Simulation summary

According to r2SCAN on PBEsol geometries, amorphous solid Ru20Si80 (melt-quench model) (remark: not fully relaxed; a learned potential made the glass) has a DOS at E_F of 0.24 states/(eV atom). According to r2SCAN on PBEsol geometries, randomly placed P atoms on Al sites in Al [Fm-3m] (5.8 per 100 lattice sites) has a DOS at E_F of 0.36 states/(eV atom).